Within DFT (PBEsol), trigonal ordered Hg₀.₅Zn₀.₅Te (space group P3m1, No. 156) is found to have a lowest optical phonon at the zone centre (negative if imaginary) of 25.06 cm⁻¹.
cubic In₂MgO₄ (space group Fd3̄m, No. 227) (on the lattice of CdIn2O4) was studied in DFT (PBEsol), where its mean distance to the nearest neighbour equals 2.150 Å and its mean distance from the Mg site to its 4 nearest neighbours equals 2.116 Å.